Calculated properties

orthorhombic Ag4Cd3Sn [Pmma] by r²SCAN -> volume per atom 19.4 Å³/atom
triclinic AgCd8Zn3Te12 [P1] by r²SCAN -> modulus of rigidity 12 GPa, modulus of elasticity in tension 34 GPa
monoclinic LiCN5H2 [P2_1/c] by r²SCAN+rVV10 -> density 1.82 g/cm3, energy relative to competing phases 122 meV/atom, E_coh per atom 4.45 eV atom⁻¹
tetragonal GaAlSb2 (112) surface [P-4m2] by r²SCAN+rVV10 -> E_surf 0.73 J/m^2
rhombohedral MoB3 [R-3m] by a learned potential, Reuss's bound at 300 K, on a structure that the potential relaxed and DFT didn't -> bulk modulus in the Reuss approximation at 300 K computed with a machine-learned force field 267.5 GPa
L12 FePd3 [Pm-3m], (111) surface by the study of adsorption in BEEF-vdW (on RPBE's structures) -> standard deviation of the hydrogen adsorption energy over the BEEF-vdW ensemble 0.10 eV, standard deviation of the oxygen adsorption energy over the BEEF-vdW ensemble 0.22 eV, BEEF-vdW error estimate for the adsorption energy of hydrogen relative to that of oxygen 0.22 eV
Zr5Sb3 [P63/mcm], (11-22) surface by r²SCAN -> E_surf 1.19 J/m^2
hexagonal YCuAl [P-62m] by r²SCAN -> calculated band gap E_g 0.00 eV